| compound | space group | system | expt. | method | result |
|---|---|---|---|---|---|
| LuAP | No. 206 | - | - | HSE06 hybrid DFT | atomic volume 11.3 A^3/atom |
| CrFeLi$_2$O$_4$ | No. 13 | - | - | r²SCAN+U | E$_f$ -2.15 eV/atom |
| titanium dioxide | No. 60 | start: r²SCAN | TiO2 (anatase, I41/amd): band gap 3.15 eV | GW (G₀W₀@r²SCAN) | theoretical band gap 3.84 eV |
| Zn$_2$Pd$_2$Y$_3$Si$_4$ | No. 12 | - | - | r2SCAN meta-GGA | bulk modulus K 112 GPa |
| YBO$_2$Se | No. 36 | - | - | DFT (PBE) | D$_{calc}$ 3.53 g/cm^3; decomposition energy (negative if stable) -18 meV per atom; cohesive energy E$_c$ 6.35 eV/atom |
| GaCoY | No. 189 | - | - | r2SCAN meta-GGA | maximum local magnetic moment 1.31 μB; spontaneous magnetization 0.00 T; modulus of the electron spin polarization P(E$_F$) 0.0 % |
| potassium dititanate | No. 129 | - | - | HSE06 hybrid DFT | theoretical band gap 4.73 eV |
| Be$_2$RbCsO$_3$ | No. 12 | - | - | r²SCAN+rVV10 | total magnetic moment per atom 0.00 μB per atom |